Computed values

Calculations on Hf₃Ti₅C₄ (R3m) with r²SCAN yield a lattice mismatch strain on AlN(0001) (best symmetry-preserving match) of 1.0 %, an area of the smallest interface cell matching the AlN(0001) substrate to within 2% of 33 Å², a lattice mismatch strain with AlN(0001) for the best simple match that retains symmetry of 1.0 % and an in-plane strain for the best simple epitaxial match to (0001)-oriented AlN of 1.0 %.

Calculations on HfWC₂ (P6₃/mmc) with r²SCAN yield a lattice mismatch strain on AlN(0001) (best symmetry-preserving match) of 0.4 %, an area of the smallest interface cell matching the AlN(0001) substrate to within 2% of 8 Å², a lattice mismatch strain with AlN(0001) for the best simple match that retains symmetry of 0.4 % and an in-plane strain for the best simple epitaxial match to (0001)-oriented AlN of 0.4 %.